Simulation summary

## MgAl2O4 spinel (space group Fd-3m), (100) slab
HSE06, as a correction to r²SCAN results
HSE06 electron affinity: 0.18 eV
ionisation potential at the HSE06 level: 7.39 eV

## Sc2TeO6 (space group P321), (03-32) surface
HSE06, as a correction to r²SCAN results
remark: about 0.4 eV more on a face of like energy
HSE06 electron affinity: 3.32 eV
ionisation energy (IE) of the most stable crystal face calculated with HSE06: 8.37 eV

## Ca2V2O7 (space group P-1), (001) slab
HSE06, as a correction to r²SCAN results
remark: about 0.3 eV more on a face of like energy
HSE06 electron affinity: 3.22 eV
ionisation potential at the HSE06 level: 7.89 eV

## columbite MgNb2O6, (010) slab
HSE06, as a correction to r²SCAN results
remark: about 0.7 eV less on a face of like energy
HSE06 electron affinity: 3.21 eV
ionisation potential at the HSE06 level: 8.51 eV

## Cu6GeWS8 (space group P63mc), (11-20) surface
HSE06, as a correction to r²SCAN results
HSE06 electron affinity: 3.62 eV
ionisation energy (IE) of the most stable crystal face calculated with HSE06: 5.70 eV

## TlHPO3 (space group P21/c), (100) slab
HSE06, as a correction to r²SCAN results
HSE06 electron affinity: 1.66 eV
ionisation potential at the HSE06 level: 6.18 eV

## ordered Sr0.25Ca0.75O (space group Pm-3m), (100) slab
HSE06, as a correction to r²SCAN results
remark: from the mean of two faces 0.8 eV apart
HSE06 electron affinity: -0.40 eV
ionisation energy (IE) of the most stable crystal face calculated with HSE06: 4.62 eV

## double perovskite La2MgGeO6, (11-20) slab
HSE06, as a correction to r²SCAN results
HSE06 electron affinity: 1.27 eV
ionisation potential at the HSE06 level: 7.38 eV

## CuNbO3 (space group C2/m), (110) surface
HSE06, as a correction to r²SCAN results
remark: about 0.7 eV less on a face of like energy
HSE06 electron affinity: 4.84 eV
ionisation energy (IE) of the most stable crystal face calculated with HSE06: 7.05 eV